Calculated properties

1. the reaction Hf(NH3)Br4* → Hf(NH2)Br4* + H* on Hf/N-terminated HfN(100): optB88-vdW//rev-vdW-DF2 (remark: this method puts whole depositions too far uphill) surface reaction energy ΔE, each adsorbate in its own cell -0.64 eV
2. gaseous H3PO4, name: phosphoric acid: G0W0@ωB97X-D3(BJ)//ωB97X-D3(BJ) E$_B$ of occupied level 7 (numbered from the HOMO, degenerate levels grouped) 19.3 eV
3. amorphous In-Ga oxide (In:Ga = 3:1), In atom (bonded to 5 O; to 6 O without the defect; 2.52 Å from the defect) at an O vacancy (charge +2; the missing O was bonded to 3 In and 1 Ga; nearest metals In at 2.2 Å, Ga at 2.2 Å, In at 2.3 Å, In at 2.5 Å and In at 3.3 Å): r2SCAN (remark: not checked against measurements; a learned potential made the glass; the structure isn't a minimum in HSE06; without the cell's charged background, about 0.2 eV higher per unit of positive charge; with the core hole its sign may differ) initial-state indium 1s core-electron binding energy minus its mean value in the film without defects -0.19 eV, In 1s binding energy shift in the initial-state approximation, relative to the same atom without the defect 0.60 eV
4. amorphous gallium zinc oxide with an atomic Ga:Zn ratio of 1:5, O atom (bonded to 4 Zn; 3.35 Å from the defect) at an O vacancy (charge 0; the missing O was bonded to 4 Zn; nearest metals Zn at 1.6 Å, Zn at 1.7 Å, Zn at 1.7 Å, Zn at 2.0 Å and Zn at 3.1 Å): LAK on r2SCAN geometries (remark: such values missed their lab check; a learned potential made the glass) ¹⁷O QCC (C_Q) 2.56 MHz
5. hydroxylated rutile SnO$_2$(110) with 4.7 terminal OH and 4.7 bridging OH per nm², reaction O-H* + ZnMe2 → O-ZnMe* + CH4 (first ligand exchange), periodic surface cell, 1.29 nm²: RPBE//r2SCAN+rVV10 (remark: not checked against measurements; sensitive to the slab's thickness) adsorption energy of the reactant before it reacts (negative values mean binding) 0.34 eV, energy change on going from the separated reactants to the separated products -1.09 eV, E$_{rxn}$ with the gaseous product still adsorbed, relative to the separated reactants -0.85 eV, desorption energy of the gas-phase product -0.24 eV
6. h-BN [P63/mmc], C on N's site next to Si on B's site, at the measured lattice, charge +1, spin 1/2, about Cs symmetry, nucleus: N with 3 B at 1.43 to 1.46 Å, 3.21 Å from the atom with the most spin, mean of 2 alike: DD-PBE0 on HSE06 geometries ¹⁴N isotropic hyperfine coupling constant 1.72 MHz, axial part b of the ¹⁴N hyperfine interaction (A∥ = a$_{iso}$ + 2b) 0.94 MHz, ¹⁴N nuclear quadrupole coupling constant -0.20 MHz, local spin population from Voronoi analysis 0.015 electrons
7. N on Si's site near the interface of nitrided SiO2 on 4H-SiC(11-20), 2.3 Å into the 4H-SiC from interface 1: r2SCAN (remark: one site in one model; shallow levels aren't counted; includes a wider rearrangement of the stack) equilibrium defect charge at E$_F$ − E$_V$ = 0, referenced to the 4H-SiC valence band 1 e, equilibrium charge state at E$_F$ = E$_C$ in 4H-SiC 0.00 e
8. aqueous cleavage of the Si-Sb bond of SiH2(OH)-SbH2 (a cluster model of antimony-doped silicon) by HF with H3O⁺, 3 more waters included explicitly, 1 mol dm⁻³ etchant with its components already associated, proceeds associatively: ωB97M-V/C-PCM//B3LYP-D4 (remark: this method missed its lab check) maximum Gibbs energy rise from the reactants or any minimum to a later transition state at 25 °C 86.6 kJ mol⁻¹, log10(k$_{Eyring}$/s⁻¹) per bond at 25 °C with 1 mol/L pre-associated etchant -2.4
9. loss of one H atom from adsorbed CH$_3$CHCHC to the Al/Ru-terminated RuAl(110) surface, leaving CH$_3$CCHC* and H*: harmonic transition-state theory on r2SCAN+rVV10//rev-vdW-DF2 (remark: the same calculation in rev-vdW-DF2 missed its lab check on barriers; the slab's lower magnetic state isn't used) log10(k$_1$/s⁻¹), forward step, T = 200 °C 7.1, log10(k$_1$/s⁻¹), forward step, T = 300 °C 8.0, log10(k$_1$/s⁻¹), forward step, T = 400 °C 8.7, log10 of the reverse reaction rate per site in s⁻¹ at unit coverages and 300 °C 6.3
10. a single Rh adatom at an A step (with a square microfacet), with Bi in every second site of its edge, of Rh(111): transition-state theory on PBEsol (remark: the same calculation in r2SCAN+rVV10 missed its lab check on barriers; the adatom is metastable, as it's lower once it enters or rearranges the surface; the added element's arrangement is assumed; the prefactor is assumed, and may be tenfold off) terrace diffusion hop rate per path at 25 °C 2.4e+10 s⁻¹, terrace diffusion hop rate per path at 100 °C 6.6e+10 s⁻¹
11. amorphous indium gallium oxide with an atomic In:Ga ratio of 1:2, Ga atom (bonded to 4 O; 2.44 Å from the defect) at interstitial H (charge -1; as a hydroxyl; nearest metals Ga at 2.4 Å, Ga at 2.5 Å, Ga at 2.6 Å, Ga at 2.6 Å and In at 2.8 Å): r2SCAN (remark: not checked against measurements; a learned potential made the glass; metals trap two of the electrons, and in HSE06 such forms are almost never as stable as charge +1; includes a lasting rearrangement of the glass; without the cell's charged background, about 0.2 eV higher per unit of positive charge; with the core hole its sign may differ) initial-state gallium 1s core-electron binding energy minus its mean value in the film without defects -0.61 eV, Ga 1s binding energy shift in the initial-state approximation, relative to the same atom without the defect -0.19 eV
12. hydroxylated hexagonal La$_2$O$_3$(0001) with a surface OH concentration of 10.0 × 10¹⁴ cm⁻², surface O atom (bonded to H and 2 La, and to Ta of the adsorbate; donating an H bond to O; level with the adsorbate-free surface's top heavy atom) beside the adsorbed product of the step O-H* + Ta(NtBu)(NEt2)3 → O-Ta(NtBu)(NEt2)2* + HNEt2, 0.83 nm⁻² coverage: PBEsol ΔSCF on r2SCAN+rVV10 geometries (remark: its lab check passed, but had no case like this; one of several forms of this termination; the surface is metastable, as it has a lower form; the substrate's O line converged slowly; the product may have lower forms; a little less sure, as it converged slowly) E$_B$(O 1s) − E$_B$(substrate O 1s) 2.20 eV
13. monoclinic hafnium oxide, defect pair of fluorine on the oxygen site and sulfur on the oxygen site, lowest-energy configuration for each charge state: HSE06 (remark: the pair may not be bound; not checked against measurements) relaxation volume (charge state +3, electron reservoir at the VBM) 8.9 Å3, charge-state +3 relaxation volume, Fermi level pinned to the conduction band edge 9.1 Å3, strain derivative of the defect formation energy, dE_f/dε, for biaxial tension in the (001) plane, q = +3, E$_F$ at the VBM -176 meV/%, first derivative of the defect formation energy with respect to tensile strain, [100] uniaxial stress, q = +3, Fermi level pinned at the top of the valence band 9 meV/%
14. silicon (100) surface (2×1) whose dimers each carry one hydrogen atom and one OH group, with all the groups on the same side of the row, C atom (in COS; bonded to O and S, and to Si of the surface) of reacted COS (inserted into a surface Si-Si bond), 0.85 nm⁻² coverage: HSE06 ΔSCF on r2SCAN+rVV10 geometries (remark: not checked against measurements; the surface is metastable, as it has a lower form; other products may be lower; less sure, as electrons probably drifted into a level that the hole pulls down) C 1s core-level shift with respect to the C atom bound to O and S in gaseous COS -4.83 eV
15. wurtzite AlN [P63mc], Hg on Al's site, charge 0, spin 1/2, about C3v symmetry, nucleus: Al with 4 N at 1.89 to 1.90 Å, 2.78 Å from the atom with the most spin: HSE06 (remark: the isotropic part lacks core polarization) isotropic ²⁷Al HFCC 3.58 MHz, ²⁷Al dipolar hyperfine coupling b (A$_∥$ = a$_{iso}$ + 2b) 0.33 MHz
16. titanium trialuminide [I4/mmm], niobium on the aluminum site, lowest-energy inequivalent site: optB86b-vdW on r2SCAN geometries (remark: not checked against measurements) dissolution energy of Nb with elemental bulk Nb and Al as reference states 0.60 eV